Calculated properties

[transition-state theory with Eckart tunneling on ωB97M-V//ωB97X-D3(BJ)] the gas-phase ligand exchange Mo(CH2CHCH2)Cp(CO)2 + SiH3N(CH3)2 → Mo(N(CH3)2)Cp(CO)2 + SiH3CH2CHCH2 (remark: not checked against measurements; a lower saddle may exist): log₁₀ of the second-order rate constant (cm³ molecule⁻¹ s⁻¹) in the infinite-pressure limit at 100 °C = -43.7, log₁₀ of the second-order rate constant (cm³ molecule⁻¹ s⁻¹) in the infinite-pressure limit at 200 °C = -38.1, log₁₀ of the second-order rate constant (cm³ molecule⁻¹ s⁻¹) in the infinite-pressure limit at 300 °C = -34.3, log₁₀ of the second-order rate constant (cm³ molecule⁻¹ s⁻¹) in the infinite-pressure limit at 400 °C = -31.7